DFT results

formula  symmetry  case  theory  formation energy E_f [eV]
AuGaO2  P63/mmc, hexagonal  neutral gallium-on-gold antisite, 32 atoms per supercell, pure elements as reference  DFT (PBE)  -1.2
YPtCd  I4mm  neutral Cd vacancy, 27-atom cell, from the pure elements  DFT (PBEsol)  0.1